r2SCAN meta-GGA predicts that Sn4Am3BiO14 (space group R-3m) has a formation energy of -2.34 eV/atom.
r2SCAN+U+rVV10 predicts that Ni3BrCl7 (space group Cm) has a formation energy of -0.68 eV/atom.
r2SCAN meta-GGA gives Ga5Ag3 (space group Imm2) a formation energy of 0.09 eV/atom.
r2SCAN+rVV10 gives CaSrAsCl (space group R3m) a formation energy of -1.96 eV/atom.
r2SCAN meta-GGA predicts that ErZn12 (space group I4/mmm) has a formation energy of -0.21 eV/atom.
r2SCAN meta-GGA gives boron phosphide (BP) (space group R-3m) a formation energy of -0.38 eV/atom. In experiments on BP (cubic, F-43m), the formation enthalpy is -115.5 kJ/mol, or -0.5985 eV/atom (298 K).
r2SCAN meta-GGA predicts that Ga4Au7Ca3 (space group C2/m) has a formation energy of -0.62 eV/atom.
r2SCAN meta-GGA gives Sc2LaO4 (space group Cmcm) a formation energy of -3.59 eV/atom.
r2SCAN+U gives Pu2CuAgO8 (space group P-1) a formation energy of -1.84 eV/atom.
r2SCAN meta-GGA gives HfTcFeSb (space group F-43m) a formation energy of -0.19 eV/atom.
r2SCAN meta-GGA gives Ga2Ag6La (space group P4/mmm) a formation energy of -0.24 eV/atom.
r2SCAN+rVV10 predicts that BiCe2N (space group P4/nmm) has a formation energy of -1.45 eV/atom.